Calculated properties

## F diffusion along the coincidence interface of Rh(111) with bcc Ta(110), 6:5 interface supercell, azimuthal rotation 19.5°, misfit strain of -0.4% and -2.4% taken up by Ta
r2SCAN meta-GGA results
remark: this method missed its lab check; an idealized interface; the defect probably lies lower away from the interface
energy of interstitial F above the most favourable F configuration there: 0.58 eV